[PBE0] cubic lanthanum oxide: calculated VBM–CBM gap = 5.67 eV; vs measured: La2O3 (C-form, Ia-3): optical gap 5.6 eV (film, onset of strong absorption, UV absorption edge)